{"formula": "atomic H adsorbed on Al/Ni-terminated NiAl(110) precovered with 8.5 CH3 per nm²", "case": "surface cell area 0.94 nm²", "xc": "rev-vdW-DF2", "minimum adsorbate–surface H–Ni distance [angstrom]": 1.65}